Calculated properties

We ran DFT-r2SCAN on Nb3O7F [Cm] (at 600 K) and found that its 50% quantile of the κL-weighted phonon frequency distribution is 108 cm⁻¹ and its 90% quantile of the κL-weighted phonon frequency distribution is 795 cm⁻¹.

We ran DFT-r2SCAN on tetragonal SrNiSn3 [I4mm, #107] and found that its vibrational free energy at 50 K is 21 meV per atom, its vibrational free energy at 100 K is 15 meV per atom, its vibrational free energy at 200 K is -12 meV per atom, its vibrational free energy at 298 K is -50 meV per atom, its vibrational free energy at 600 K is -210 meV per atom and its vibrational free energy at 1000 K is -483 meV per atom.